Simulation summary

| crystal | case | functional | remark | result |
|---|---|---|---|---|
| CH3N(CH3)CH2CH2NCH3(a) → CH3N(CH3)CH2CH2NCH2(a) + H(a) on the Si-terminated (111) face of CoSi2 | - | r²SCAN+rVV10//rev-vdW-DF2 | not checked against measurements | reaction energy (each species adsorbed separately) 0.35 eV |
| the reaction SiH3* → SiH2* + H* on Ni/Si-terminated NiSi(010) (axes b < a < c) | - | rev-vdW-DF2 | not checked against measurements; a pose with a barely broken bond is lower | reaction energy (each species adsorbed separately) -0.71 eV |
| reaction Al(N(CH3)2)* → Al* + N(CH3)2* on Al-terminated θ-CuAl2(001) | - | RPBE//rev-vdW-DF2 | this method puts whole depositions too far uphill | reaction energy (each species adsorbed separately) -0.04 eV |
| Ru(10-11): N2* → 2 N* | - | rev-vdW-DF2 | not checked against measurements | reaction energy (each species adsorbed separately) -1.42 eV |
| methylated a-SiO2 representing SiOCH, with surface densities of 2.8 nm⁻² for Si-CH3 and 1.4 nm⁻² for OH | reaction OH* + PhSH → SPh* + H2O (PhSH = benzenethiol), 1.45 nm² cell | HSE06-D3(BJ)//r²SCAN+rVV10 | not checked against measurements; one patch of a glass that a learned potential made; the slab may have a lower form | reaction energy (from the separated reactants to the adsorbed products) 0.00 eV; reaction energy (from the separated reactants to the separated products) 0.35 eV; reaction energy (from the separated reactants to the separated products, with the surface annealed) 0.10 eV; desorption energy of the gaseous product 0.34 eV |
| amorphous Si3N4 with 4.3 NH2 and 4.3 NH per nm² | reaction [C5H7O2]* + Ru(C6H6)(chd) → [C5H7O2]Ru(C6H6)* + chd (Ru(C6H6)(chd) = (benzene)(1,3-cyclohexadiene)ruthenium) at a full inhibitor layer of acetylacetone (enol) (bound by Hacac + NH2* → C5H7O2* + NH3; 3.4 per nm²), less one molecule per cell,, 1.16 nm² cell | r²SCAN+rVV10 | not checked against measurements; its edge-sharing tetrahedra may be unusually reactive; one patch of a glass that a learned potential made; the slab has a lower form | reaction energy (from the separated reactants to the separated products) 1.40 eV |
| surface step WF2* + H* → WF* + HF* on the (110) face of tungsten | - | optB88-vdW//rev-vdW-DF2 | this method puts whole depositions too far uphill | reaction energy (each species adsorbed separately) 1.88 eV |
| dissociation of adsorbed AlClI2 into adsorbed AlI2 and Cl on the Al/Ni-terminated NiAl(110) surface | - | optB88-vdW//rev-vdW-DF2 | this method puts whole depositions too far uphill; a pose with a barely broken bond is lower | reaction energy (each species adsorbed separately) 0.31 eV |
| Si(111), with one Br on each top Si atom | etch step (*Si)2SiBr2 + HBr(g) → (*Si)SiBr3 + *SiH (HBr breaking the Si-Si back bond; once the site has reacted with 1 HBr), 1.15 nm² cell | rev-vdW-DF2//r²SCAN+rVV10 | not checked against measurements; includes the strain of a crowded layer; other bonds change too | reaction energy (from the separated reactants to the product) -1.63 eV |
| reaction cyclo[CCCHCHCH]* → CCHCHCHC* on Ru/Si-terminated CsCl-type RuSi(110) | - | r²SCAN+rVV10//rev-vdW-DF2 | not checked against measurements | reaction energy (each species adsorbed separately) -0.03 eV |
| formation of Rh(PF3)2* and HCl* from RhCl(PF3)2* and H* on the Si-terminated (011) facet of MnP-type RhSi (b < a < c setting) | - | rev-vdW-DF2 | this method puts whole depositions too far uphill | reaction energy (each species adsorbed separately) 0.73 eV |
| elementary step SiH3OC(CH3)(CHC(CH3)(O))* → SiH2OC(CH3)(CHC(CH3)(O))* + H* over the Co(0001) slab | - | optB88-vdW//rev-vdW-DF2 | not checked against measurements; a lower, chelated state may have been missed | reaction energy (each species adsorbed separately) -1.95 eV |
| AlH(CH3)Br* dissociation to AlHBr* + CH3* on Al3Ta(110)-Al | - | r²SCAN+rVV10//rev-vdW-DF2 | this method puts whole depositions too far uphill | reaction energy (each species adsorbed separately) 0.79 eV |
| amorphous Si2N2O slab bearing NH2 (1.7 nm⁻²), OH (3.4 nm⁻²) and NH (3.4 nm⁻²) | reaction O-H* + HfCl4 → O-HfCl3* + HCl at a full inhibitor layer of (dimethylamino)trimethylsilane (bound by SiMe3(NMe2) + H* → SiC3H9* + C2H7N; 2.5 per nm²), 1.18 nm² cell | optB88-vdW//r²SCAN+rVV10 | not checked against measurements; its edge-sharing tetrahedra may be unusually reactive; one patch of a glass that a learned potential made; the slab has a lower form | reaction energy (from the separated reactants to the separated products) 1.06 eV |
| amorphous Ta2O5 with 4.7 OH per 100 Å² of surface | reaction O-H* + Ru(acac)2(CO)2 → O-Ru(acac)(CO)2* + Hacac (Ru(acac)2(CO)2 = bis(acetylacetonato)dicarbonylruthenium), 1.27 nm² cell | optB88-vdW//r²SCAN+rVV10 | not checked against measurements; one patch of a glass that a learned potential made; the slab has a lower form | reaction energy (from the separated reactants to the adsorbed products) -0.77 eV; reaction energy (from the separated reactants to the separated products) -0.52 eV; desorption energy of the gaseous product 0.25 eV |
| surface step CHCHCHCHCHCO* + O* → CCHCHCHCHCO* + OH* on the (111) face of rhodium | - | RPBE//rev-vdW-DF2 | not checked against measurements | reaction energy (each species adsorbed separately) 0.09 eV |